With vdW-DF3-opt2, we obtain for monoclinic Zn₃HgS₃Se in Pm, #6 an orientationally averaged effective hole mass (harmonic average) of 0.212 m_0. Calculations on monoclinic MgSbSe₂Br in C2/m, #12 with DFT (PBEsol) (remark: doubtful) yield an orientationally averaged effective hole mass (harmonic average) of 1.183 m_0. Calculations on Sr2KTl3O4 in Cm with r2SCAN+D3(BJ) (remark: doubtful) yield an orientationally averaged effective hole mass (harmonic average) of 0.914 m_0. Calculations on monoclinic Ag₂ZnGeS₄ in Pc, #7 with DFT (PBEsol) yield an orientationally averaged effective hole mass (harmonic average) of 0.363 m_0, a polycrystalline shear modulus in the Voigt-Reuss-Hill approximation of 21.42 GPa, an aggregate Young's modulus Y (VRH) of 58.26 GPa, a Poisson's ratio (Voigt–Reuss–Hill average) of 0.360 and an aggregate compressional wave velocity VP of 4.521 km s⁻¹.